{"formula": "CoPd3Ni4", "sg": "C2/m", "case": "iron incorporated on the cobalt sublattice, 1-in-4 replacement", "xc": "MACE-MPA-0 (machine-learned potential)", "energy of substitution [eV]": -0.41}
{"formula": "Ta2CN", "sg": "P-6m2", "case": "phosphorus incorporated on the carbon sublattice, 1-in-8 replacement", "xc": "DFT (r2SCAN)", "energy of substitution [eV]": 0.46}
{"formula": "V2NbMoS8", "sg": "Imm2", "case": "titanium incorporated on the vanadium sublattice, 1-in-4 replacement", "xc": "DFT (PBEsol)", "remark": "doubtful: it includes the strain energy of another functional's geometry", "energy of substitution [eV]": -0.68}
{"formula": "1T-vanadium diselenide", "case": "phosphorus incorporated on the selenium sublattice, 1-in-18 replacement", "xc": "MACE-MPA-0 (machine-learned potential)", "remark": "doubtful: it includes the strain energy of another functional's geometry", "energy of substitution [eV]": 0.92}